Computed values

An H atom (neighbours Zn at 1.74 Å (which has 4 O), Zn at 2.23 Å (4 O); nearest O at 2.25 and 2.30 Å) with the most spin in its sphere at interstitial H (charge 0; as H on metal; nearest metals Zn at 1.7 Å, Zn at 2.2 Å, Zn at 2.6 Å, In at 2.6 Å and Zn at 2.6 Å) in amorphous In-Zn oxide (In:Zn = 1:5) was studied in HSE06 on r²SCAN geometries (remark: a learned potential made the glass; this form is never the stable one in HSE06), where its one-third of the trace of the ¹H hyperfine tensor equals 991 MHz, its principal ¹H hyperfine coupling constant of least magnitude equals 990 MHz, its principal ¹H hyperfine coupling constant of intermediate magnitude equals 991 MHz and its A_max(¹H) (hyperfine principal value of largest magnitude) equals 993 MHz. the decomposition of NH3* to NH2* + H* on the (110) surface of molybdenum precovered with ethylbenzene at 1.7 molecules per square nanometer (1.75 nm² cell, PhEt: ethylbenzene) was studied in harmonic transition-state theory on optB88-vdW//rev-vdW-DF2 (remark: the same calculation in rev-vdW-DF2 missed its lab check on clean surfaces' barriers; the search may have missed a lower arrangement of the layer), where its log10(k1/s⁻¹), forward step, T = 200 °C equals 6.2, its log10(k1/s⁻¹), forward step, T = 300 °C equals 7.2, its log10(k1/s⁻¹), forward step, T = 400 °C equals 8.0 and its log10 of the reverse rate coefficient in s⁻¹ per surface site at 300 °C, for unit coverages of the reacting species equals -1.3. the aqueous cleavage of the Si-H bond of Si(OH)3-H by water (3 further explicit waters, in pure water, associative path) was studied in r²SCAN-D4/SMD//B3LYP-D4 (remark: this method missed its lab check; the change with temperature is unreliable), where its log10 of the pseudo-first-order Eyring rate constant per bond in s⁻¹ at 80 °C in pure water equals -0.5 and its log10 of the pseudo-first-order Eyring rate constant per bond in s⁻¹ at 160 °C in pure water equals 0.4. Within optB88-vdW//rev-vdW-DF2, the reaction Hhfac* → hfac* + H* on Rh(211) (Hhfac: hexafluoroacetylacetone (enol), hfac: hexafluoroacetylacetonate) (remark: not checked against measurements) is found to have a reaction energy for separately adsorbed reactants and products of -0.12 eV. gaseous Se(SiMe3)2 (name: bis(trimethylsilyl)selenium) was studied in ωB97X-D3(BJ), where its Hirshfeld charge q(Se) equals -0.21 e and its Hirshfeld charge on each trimethylsilyl ligand equals 0.10 e. the gas-phase abstraction pathway from SiH2Cl2 + H to SiHCl2 + H2 was studied in ωB97X-D3(BJ), where its entropy change from separated reactants to the transition state on the doublet potential energy surface at 298 K and 1 bar equals -81.3 J/(mol K) and its zero-point vibrational energy contribution to the enthalpy of activation from separated reactants along the doublet path equals -3.7 kJ mol⁻¹. Within r²SCAN+rVV10, tetragonal P42/nmc ZrO2 with Si substituting 6.25% of the cations (Zr30Si2O64 SQS supercell, one configuration, matched to the polar phase's (111) plane at +3% biaxial strain, own lowest-energy orientation) (remark: the tetragonal cell is distorted, and is tetragonal only on average) is found to have a volume per cation of 34.44 Å3 and a mean of the two in-plane normal stresses (positive in tension) of 4.8 GPa. A C atom (bonded to H, 2 C and Mg; one of 10 alike) of gaseous bis(cyclopentadienyl)magnesium (MgCp2) (one molecule in free space) was studied in r²SCAN+rVV10, where its carbon–hydrogen bond length equals 1.08 angstrom, its interatomic distance between bonded C atoms equals 1.42 angstrom and its carbon–magnesium bond length equals 2.32 angstrom. Within r2SCAN meta-GGA, Os on Si's site in α-quartz SiO2 (space group P3221) (net spin 3 μB at charge -1 and 2 μB at charge -2, in a metastable form at charge -1) (remark: such energies were too low in their lab check) is found to have a classical (Franck-Condon) emission energy for radiative electron capture at charge -1 of 0.59 eV, a vertical photoionisation energy for electron release from charge state -2 of 3.13 eV, a photon energy of vertical emission on hole capture at charge -2, if radiative of 3.48 eV and an E_opt (vertical), hole photoionization to the valence band from charge -1 of 6.02 eV. Within HISS, a Si dangling bond (backed by three Si) near the interface of HfO2/SiO2 on Si(001) (model 2) (0.6 Å into the Si from interface 4, the lower (001) face of Si against SiO2, Fermi level at the VBM of Si, against H2 molecules) (remark: one site in one model; not checked against measurements) is found to have a formation energy relative to the H-passivated site (q = +1) of 1.24 eV, a formation energy relative to the H-passivated site (q = 0) of 1.22 eV and a formation energy relative to the H-passivated site (q = -1) of 2.40 eV. Within rev-vdW-DF2, the surface reaction CH3C(CH)O(ads) + O(ads) → CH3C(C)O(ads) + OH(ads) on Cu(111) is found to have a C–H distance in the transition state, breaking bond of 1.43 angstrom, a H-O bond length in the transition state (forming bond) of 1.26 angstrom, a rigid-slab imaginary frequency at the first-order saddle point, given as a positive number of 1595 cm⁻¹, a net Bader charge of the adsorbate at the transition state of -1.49 e and a ΔZPE‡ (forward) of -0.16 eV. A B dopant on a Mg site in MgO (magnesium oxide) (charge +1, atom: O with 5 Mg at 2.00 to 2.06 Å, 2.9 Å from the defect) was studied in PBEsol ΔSCF on r²SCAN geometries (remark: such values missed their lab check), where its O 1s BE shift vs. pristine crystal equals -0.36 eV. brookite TiO2 with 1 Ce for Ti in 8 formula units (stress-free, space group P1) was studied in r²SCAN+rVV10 (remark: not checked against measurements; the brookite cell's phonons weren't tested), where its shortest lattice parameter equals 5.188 angstrom, its middle value of the three lattice constants equals 5.516 angstrom, its largest lattice constant equals 9.458 angstrom, its formula unit volume Vfu equals 33.82 Å3 and its max. displacement from ideal site equals 0.43 angstrom. Within r²SCAN with HSE06 band edges, W at an interstitial site in beta-silicon carbide (remark: a lower state may be missing) is found to have a highest thermodynamically stable charge state of 4 e and a lower end of the stable charge-state range of 0.00 e. Within r2SCAN meta-GGA, cleavage through a sheet of Nb on Al sites in the (111) plane of Al (space group Fm-3m) (3.63 Nb per nm² or 1 per 4 primitive cells of the plane, neutral cell, cut between atomic planes 2.30 Å apart) is found to have a decohesion energy without relaxation at a separation of 2.2 Å beyond the equilibrium interplanar spacing of 1.964 J m-2 and a rigid separation energy in the large-separation limit of 2.185 J m-2. Within transition-state theory on rev-vdW-DF2//r²SCAN+rVV10, the reaction Cl* + H* → HCl(g) (recombinative desorption; both atoms leave one Ge atom) with both atoms from the first of two neighbouring top atoms that aren't dimerised (GeH-Cl and GeH-H) on otherwise H-covered Si(001)-2×1, with its top two layers of Ge (2.36 nm² supercell) (remark: r2SCAN+rVV10 missed its lab check on barriers) is found to have a log10 of the rate constant in s⁻¹ at 400 °C of 2.4, a log10 of the rate constant in s⁻¹ at 600 °C of 5.0, a log10 of the rate constant in s⁻¹ at 800 °C of 6.7 and a log10 of the rate constant in s⁻¹ at 1000 °C of 7.8. Within scalar-relativistic r²SCAN, an isolated pair of neutral Rb and Os atoms (lowest electronic state found) is found to have an ε_HOMO(R = 0.35 Å) of -3.50 eV, an ε_HOMO(R = 0.4 Å) of -3.94 eV, an ε_HOMO(R = 0.45 Å) of -4.53 eV, an ε_HOMO(R = 0.5 Å) of -4.27 eV, an ε_HOMO(R = 0.6 Å) of -3.59 eV and an ε_HOMO(R = 0.7 Å) of -3.52 eV. Within r²SCAN on r²SCAN+rVV10 geometries, a Cl atom (bonded to P, and to Ru of the surface) of intact adsorbed PCl3 on pristine RuAl(110) (at a coverage of 1.00/nm²) (remark: at best metastable, as a reacted form is lower) is found to have an initial-state Bader charge of Cl (no core hole) of -0.46 e, a Q_Bader of Cl (final state, incl. core-hole charge) of 0.00 e and a ΔN_Bader of the adsorbate (core-hole state minus ground state, overestimates charge transfer) of 0.71. Within r²SCAN+rVV10 with PBEsol's Born charges and ε∞, Ca3Zr2O7 (space group No. 36) (remark: not checked against measurements) is found to have a static relative permittivity (at 0 K) of 24. Within r²SCAN+rVV10, polar orthorhombic (Pca21) ZrO2 with Tm on 18.8% of the cation sites and compensating vacancies on 4.69% of the O sites (stress-free, one quasi-random Zr26Tm6O61 cell) (remark: the polar phase is strongly distorted) is found to have an average low-frequency dielectric constant at constant strain of 28.4, a static k value along the long a-axis at fixed strain of 24.0, a clamped static relative permittivity along b of 26.0 and a static k value along the polar c axis at fixed strain of 35.4. the electron-induced dipolar dissociation of gaseous PF2Br into F⁻ and PFBr⁺ was studied in B2GP-PLYP-D3(BJ)//ωB97X-D3(BJ) (remark: not checked against measurements), where its Eth (thermochemical, 0 K) equals 10.40 eV. the gas-phase reaction TeH(NiPr2) → Te + HNiPr2 was studied in CCSD(T)//PBE0-D3(BJ) (remark: not checked against measurements; the products need a change of spin), where its enthalpy of activation at 298 K (one step) equals 127.1 kJ mol⁻¹. a single H2O inserted into amorphous In-Ga-Zn oxide (1:4:1 cation ratio) as an intact molecule or an OH pair (charge 0, as two hydroxyls, with O bonded to Ga at 1.84 Å, Zn at 2.09 Å, and O bonded to In at 2.21 Å, In at 2.26 Å, In at 2.44 Å) was studied in r2SCAN meta-GGA (remark: a learned potential made the glass), where its highest local vibrational mode frequency of the defect (harmonic, frozen host) equals 3487 cm⁻¹ and its mean Bader charge on those oxygen atoms equals -1.29 e. Within DFT-LDA, polar orthorhombic (Pca21) Hf0.5Zr0.5O2 with Ge on 6.25% of the cation sites ((111)-oriented film at -1% epitaxial strain, biaxial, one Hf15Zr15Ge2O64 special quasirandom structure, uniform switching in which polar layers become spacers and vice versa) (remark: not checked against measurements) is found to have a barrier height for polarization switching of 29.6 meV per formula unit, an energy of the switched state referenced to the as-built state, dopants staying on the same sites of -0.1 meV per formula unit and a half of the polarisation reversal 2P_s along the c-axis of 51.1 μC cm⁻². A Co dopant on a Si site in sinoite (disilicon dinitride oxide) was studied in r2SCAN meta-GGA, where its Bader charge on Co for defect charge state q = +1 equals 1.46 e, its Bader charge on Co for defect charge state q = 0 equals 1.60 e, its Bader charge on Co for defect charge state q = -1 equals 1.49 e and its Bader charge on Co for defect charge state q = -2 equals 1.22 e. Within ωB97M-V//r²SCAN+rVV10, the reaction Al(PMe3)* + PMe3(g) → Al(PMe3)2* at the added Al atom (originally bonded to 5 F) on α-AlF3(01-12) plus one AlF3 unit (1.92 nm² supercell) (remark: not checked against measurements; a state may be metastable) is found to have a ligand uptake energy (negative = exothermic) of -1.37 eV. Within CCSD(T)//ωB97X-D3(BJ), electron-induced dipolar dissociation (DD) of an isolated W(NH3) molecule into [NH3]⁺ and W⁻ (remark: not checked against measurements) is found to have an Eth (thermochemical, 0 K) of 10.09 eV. Within CCSD(T)//PBE0-D3(BJ), the gas-phase reaction Si2H6 → SiH4 + SiH2 (remark: the same calculation in ωB97M-V missed its lab check) is found to have a heat of reaction, ΔH, at 298 K of 221.7 kJ mol⁻¹. RhAl(110) surface, CsCl prototype, beneath a thin Si3N4 film quenched from the melt (layer atom density 49 per nm², sample mean (N = 2), simulation cell area 100 Å²) was studied in r2SCAN meta-GGA (remark: a learned potential made the layer), where its mean Al-N bond length between added atoms and substrate equals 1.98 angstrom, its mean Al-Si bond length between added atoms and substrate equals 2.72 angstrom, its mean Rh-N bond length between added atoms and substrate equals 2.20 angstrom and its mean Rh-Si bond length between added atoms and substrate equals 2.54 angstrom. Within RPBE on r²SCAN geometries, a recoil event initiated on the carbon sublattice of C (carbon) (space group No. 227) (primary knock-on atom with 4 bonds to C, given 39.1 eV of kinetic energy along [-1 -0.52 -0.09], 43° from head-on with a bonded neighbor, aimed 0.8 Å wide of the C atom 2.4 Å ahead, one 184-atom simulation at 0 K) (remark: not checked against measurements) is found to have a maximum potential energy along the trajectory relative to the perfect crystal of 32.38 eV. Ru(tmm) adsorbed on Ru(10-11) (tmm: trimethylenemethane) was studied in rev-vdW-DF2, where its d_min(Ru_ads-Ru_surf) equals 2.35 angstrom, its shortest C–Ru bond length between adsorbate and surface equals 2.20 angstrom, its Ru–C bond length in the adsorbate equals 2.09 angstrom and its longest C-C bond length in the adsorbate equals 1.47 angstrom. Within harmonic transition-state theory on RPBE//rev-vdW-DF2, the H2* + Cl* → HCl* + H* step on the N/Ti-terminated (100) facet of TiN (remark: freeing the products takes more than this barrier; a reactant or product has no intact minimum) is found to have a base-10 logarithm of the per-site forward rate constant in s⁻¹ at 200 °C and unit coverages of -5.9, a base-10 logarithm of the per-site forward rate constant in s⁻¹ at 300 °C and unit coverages of -2.7 and a base-10 logarithm of the per-site forward rate constant in s⁻¹ at 400 °C and unit coverages of -0.4.